{"formula": "monoclinic HfO2", "sg": "P2_1/c", "case": "Y-on-Hf substitution neighboring a Mg-on-Hf substitution, charge 0, spin 1/2, about C1 symmetry, nucleus: Hf with 7 O at 2.05 to 2.29 Å, 2.29 Å from the atom with the most spin", "xc": "HSE06 hybrid DFT", "net spin on the atom (in its Voronoi cell) [electrons]": -0.005, "net d spin on the atom (in its PAW sphere) [electrons]": -0.005}